Q: What does unimolecular rate theory on PBE0-D3(BJ) give for gaseous ScCl3 (partial pressure 10 Pa in 100 Pa of N2) (remark: the same calculation in ωB97M-V missed its lab check on main-group rates; the vapour is mostly oligomers, which may decompose faster; faster routes may be missing)?
A: The decadic logarithm of the maximum total rate of single-step unimolecular decomposition via monomers in s⁻¹ at 100 °C is -61.5, the decadic logarithm of the maximum total rate of single-step unimolecular decomposition via monomers in s⁻¹ at 200 °C is -44.3, the decadic logarithm of the maximum total rate of single-step unimolecular decomposition via monomers in s⁻¹ at 300 °C is -33.3 and the decadic logarithm of the maximum total rate of single-step unimolecular decomposition via monomers in s⁻¹ at 400 °C is -25.5.